First-principles data

MACE-MPA-0 (machine-learned potential) predicts that a (0001) slab of CeHg3 (P63/mmc, No. 194) (7.4 Å slab) has a surface energy of 0.60 J/m2.
HSE06 hybrid DFT predicts that a (10-10) slab of AlGeO3 (P-31m, No. 162) (12.6 Å slab) has a mean distance to the nearest neighbour of 1.792 Å, a distance between the film's outermost nuclei of 11.32 Å and a shortest distance between two atoms of 1.768 Å.
r2SCAN meta-GGA gives Sc2RuBi (P4/mmm, No. 123) a volume of 21.2 Å³/atom.
DFT (PBEsol) predicts that Br_I in a sheet of thorium nitride iodide (ThNI) (with 25% bromine) has a calculated widest gap near the Fermi level of 2.585 eV and a calculated gap between filled and empty levels of 2.585 eV.
rev-vdW-DF2 predicts that Hf_Zr in CdI2-type zirconium ditelluride (sublattice concentration 1/9) has a substitution energy of 0.24 eV.
r2SCAN meta-GGA gives MnCrIr6 (P-6m2) a net magnetic moment of 0.39 μB/atom.
GAM predicts that a (001) slab of FePd5Cu6 (Immm, No. 71) (11.5 Å slab) has a net magnetic moment of 0.32 μB/atom.
r2SCAN meta-GGA predicts that P substituting for Se (next to 6 Pb) in MgPb5SSe5 (P2/m) (1 in 10) has a substitution energy of 1.82 eV.
r2SCAN meta-GGA predicts that a (11-20) slab of Ca3La2 (R-3m, No. 166) (3.7 Å slab) has a mean distance to the nearest neighbour of 3.524 Å, a distance between the film's outermost nuclei of 2.191 Å and a shortest distance between two atoms of 3.187 Å.
r2SCAN meta-GGA predicts that neutral V_Ti in TiNb2As (P1, No. 1) (calculated in a cell of 32 atoms) has a density of states within about 0.4 eV of the Fermi level of 0.771 states/eV per atom.
r2SCAN meta-GGA predicts that a (100) slab of RbAgInCl6 (C2, No. 5) (13.8 Å slab) has an electron affinity of 6.47 eV.
r2SCAN+D3(BJ) gives MoW2VSe5Te3 (Pm) a density of 7.997 g/cm³, a mean distance to the nearest neighbour of 2.554 Å, a lattice constant a of 5.872 Å, a lattice constant b of 3.392 Å, a lattice constant c of 13.47 Å and a β of the conventional cell of 90.35 °.